Calculations on the surface reaction of acac ligands with adsorbed NH3 to adsorbed Hacac and NH2 on Co(0001) (Hacac: acetylacetone (enol), acac: acetylacetonate) with optB88-vdW//rev-vdW-DF2 (remark: the same calculation in rev-vdW-DF2 missed its lab check) yield a transition-state energy relative to the separately adsorbed reactants of 1.07 eV.
With rev-vdW-DF2, we obtain for Rh(CH2CHCH2)3* + H* → Rh(CH2CHCH2)2* + CH3CHCH2* on Rh(211) (remark: this method missed its lab check; the saddle is only one stage's, and another may be higher; DFT didn't follow the whole path) a transition-state energy relative to the separately adsorbed reactants of 1.07 eV.